Simulation summary

Calculations on Pd4 Si2 Zr3 (P-62m) with SevenNet-l3i5 (machine-learned potential) (remark: doubtful: it relaxed to a cell whose proportions differ from the given one's by over 8%) yield an atomic volume of 18 Å³ per atom.

With DFT (PBE), we obtain for Al3 B1 P4 (Cm) an atomic volume of 18 Å³ per atom.